Within SevenNet-l3i5 (machine-learned potential), the La1 Ni1 Rh1 Sb1 Sn1(100) surface in No. 129 (6.6 Å thick) is found to have a surface energy σ of 0.89 J/m2.